Calculated properties

DFT (r2SCAN) gives BaSrIn2Ge2 (#194) a D_calc of 5.62 g cm⁻³, a ΔE vs. competing phases of 13 meV atom⁻¹, a cohesive energy of 3.34 eV/atom and a density of states at the Fermi level of 0.19 per eV per atom.